{"formula": "amorphous Ga₂O₃/3C-SiC heterojunction", "xc": "r²SCAN", "remark": "a learned potential made the glass; this method failed its lab check", "insulator density [g/cm³]": 4.987, "insulator's optical permittivity": 3.396}
{"formula": "largely disordered Cu₃Tl on an amorphous ZrO₂ substrate, with 2 O/nm² at the interface", "xc": "r2SCAN with HSE06 band edges", "remark": "a learned potential made the glass; doubtful", "hole barrier [eV]": 3.326}